Computed values

[r2SCAN] TaN in P-62m, C bound to the Ta vacancy, the lowest of the inequivalent Ta sites, C next to 1 N, host N displaced off the lattice sites, including the vacancy's formation, C taken from CH4 with release of H2, removed Ta referred to the pure element (remark: not checked against measurements; a site further from the vacancy may bind it more): energy of solution ΔE_sol (ZPE not included) = 7.25 eV, zero-point-corrected energy of solution ΔE_sol = 6.71 eV
[RPBE on r2SCAN geometries] Al in Fm-3m, Cu on a lattice site (remark: not checked against measurements): solution energy of Cu relative to bulk Cu = -0.22 eV